First-principles data

PBEsol on HSE06 geometries run on 2H-aluminium nitride, As_N, charge +1, spin 1/2, about C3v symmetry, nucleus: Al with 3 N at 1.85 to 1.86 Å and 1 As at 2.47 Å, 2.47 Å from the atom with the most spin finished: ²⁷Al quadrupolar coupling constant = 17.3 MHz, atomic spin population (Voronoi partitioning) = 0.070 electrons
HSE06 run on α-aluminum(III) oxide, P_O, charge 0, spin 1/2, about C2 symmetry, nucleus: Al with 5 O at 1.79 to 2.14 Å and 1 P at 2.24 Å, 2.24 Å from the atom with the most spin, mean of 2 alike finished: ²⁷Al quadrupolar coupling constant = -12.0 MHz, EFG asymmetry parameter η = 0.30, atomic spin population (Voronoi partitioning) = 0.043 electrons, atomic s spin population ρ_s (PAW sphere) = 0.006 electrons, net p-electron spin within the atom's projector augmented-wave sphere = 0.011 electrons, d-orbital spin population in the atom's PAW sphere = 0.006 electrons